First-principles data

- low-density amorphous InGaZnO4 (5.24 g/cm³), O atom (neighbours Zn at 1.83 Å (which has 3 O), Zn at 1.86 Å (4 O), Zn at 1.91 Å (4 O); 2.89 Å from the defect) at an O vacancy (charge +2; the missing O was bonded to 1 In, 1 Ga and 1 Zn; nearest metals Zn at 2.2 Å, Ga at 3.0 Å, Zn at 3.4 Å, In at 3.4 Å and Zn at 3.4 Å), broadening = 1 eV, energy calibrated to expt. ZnO peak: r2SCAN with half a core hole (remark: such values missed their lab check; a learned potential made the glass; the structure isn't a minimum in HSE06; includes a lasting rearrangement of the glass) X-ray absorption onset E_onset at the O K edge (0.25 Mb criterion) 531.66 eV, normalized first moment of the O K-edge XAS spectrum over 528–548 eV 538.96 eV, O K-edge NEXAFS peak position (1st of 2) 536.5 eV, O K-edge absorption peak energy (2nd of 2 peaks) 543.4 eV
- amorphous In-Ga-Zn-O (In:Ga:Zn = 1:4:1), O atom (neighbours Ga at 1.86 Å (which has 4 O), Ga at 1.96 Å (3 O), In at 2.14 Å (6 O); 2.28 Å from the defect) at an O vacancy (charge 0; the missing O was bonded to 3 Ga; nearest metals Ga at 1.2 Å, Ga at 1.7 Å, Ga at 3.0 Å, Zn at 3.1 Å and Ga at 3.5 Å), broadening = 1 eV, energy calibrated to expt. ZnO peak: r2SCAN with a full core hole (remark: such values missed their lab check; a learned potential made the glass) X-ray absorption onset E_onset at the O K edge (0.25 Mb criterion) 532.39 eV, normalized first moment of the O K-edge XAS spectrum over 528–548 eV 538.53 eV, O K-edge NEXAFS peak position (1st of 3) 534.0 eV, O K-edge absorption peak energy (2nd of 3 peaks) 538.5 eV, energy of the 3rd of 3 peaks in the O K-edge XAS spectrum 545.8 eV
- amorphous In-Zn-O with In:Zn = 5:1, O atom (neighbours In at 2.11 Å (which has 5 O), In at 2.25 Å (6 O), In at 2.30 Å (5 O), In at 2.34 Å (6 O); 2.25 Å from the defect) at an O vacancy (charge +2; the missing O was bonded to 4 In; nearest metals In at 2.3 Å, In at 2.7 Å, In at 2.7 Å, In at 2.8 Å and In at 3.4 Å), broadening = 1 eV, energy calibrated to expt. ZnO peak: LAK with a full core hole on r2SCAN geometries (remark: such values missed their lab check; a learned potential made the glass) X-ray absorption onset E_onset at the O K edge (0.25 Mb criterion) 531.49 eV, normalized first moment of the O K-edge XAS spectrum over 528–548 eV 537.57 eV, O K-edge NEXAFS peak position (1st of 2) 533.0 eV, O K-edge absorption peak energy (2nd of 2 peaks) 536.8 eV
- amorphous In-Zn-O with In:Zn = 1:2, O atom (of those within 4 Å) whose 1s level changes most at an O vacancy (charge +2): r2SCAN with half a core hole (remark: such values missed their lab check; a learned potential made the glass; some sites aren't minima in HSE06; some sites include a lasting rearrangement of the glass) site-averaged O K-edge XANES onset energy (31 sites, 0.25 Mb cross-section criterion, 1 eV broadening, energy scale aligned with the measured ZnO peak) 531.25 eV, O K-edge XANES onset energy (minimum across 31 sites, 0.25 Mb cross-section criterion, 1 eV broadening, energy scale aligned with the measured ZnO peak) 530.29 eV, onset energy E_onset of the O K absorption edge at 0.25 Mb (largest of 31 site values, 1 eV broadening, calibrated against the measured ZnO peak) 532.07 eV, 1σ spread in the O K-edge onset energy across 31 sites 0.38 eV, onset energy of oxygen K-shell absorption (0.25 Mb crossing, 1 eV spectral broadening, calibrated with the measured ZnO peak, average of the 3 atoms with bonds to 2 In and 1 Zn) 531.02 eV, onset energy of oxygen K-shell absorption (0.25 Mb crossing, 1 eV spectral broadening, calibrated with the measured ZnO peak, average of the 8 atoms with bonds to 2 In and 2 Zn) 531.33 eV